First-principles data

- free-standing (001) slab of monoclinic (P21/c) HfO2 with 6 cation layers, 2×1 cell, bare, doped with 1 La for Hf and 1 F for O per 53 Å² cell, dopants in the middle layers: PBEsol on r2SCAN+rVV10 geometries (remark: not checked against measurements) La solution energy with hexagonal La2O3 and HF as sources and monoclinic HfO2 and H2O as sinks 0.196 eV per La, size of the change in the vacuum-level discontinuity caused by doping 0.31 eV
- free-standing ZrO2 slab (parent phase: tetragonal P42/nmc, orientation: (101), cation layers: 6), indexed on a 3.6 × 3.6 × 5.2 Å cell, 1×2 cell, bare, doped with 2 La for Zr and 1 O vacancy per 91 Å² cell, dopants in the middle layers: LDA on r2SCAN+rVV10 geometries (remark: not checked against measurements; the doped film is only metastable) La solution energy with hexagonal La2O3 as reactant and monoclinic ZrO2 as product 0.211 eV per La, size of the change in the vacuum-level discontinuity caused by doping 0.10 eV
- free-standing (111) slab of monoclinic (P21/c) Hf0.5Zr0.5O2 with 6 cation layers, Hf and Zr in alternate planes, bare, doped with 2 La for Hf and 1 O vacancy per 49 Å² cell, dopants in the middle layers: one-shot HSE06 on r2SCAN+rVV10 orbitals and geometries (remark: not checked against measurements) La solution energy with hexagonal La2O3 as reactant and monoclinic HfO2 as product 0.791 eV per La
- a free-standing (110) film of 6 cation layers cut from rutile (P42/mnm) GeO2, 2×1 cell, bare, doped with 2 La for Ge and 1 O vacancy per 36 Å² cell, dopants in the outermost cation layer: r2SCAN+rVV10 (remark: not checked against measurements) solution energy (taking up hexagonal La2O3 and giving off rutile GeO2) -0.284 eV per La, change in vacuum-level offset upon doping (face nearer the dopants minus far face) -3.55 eV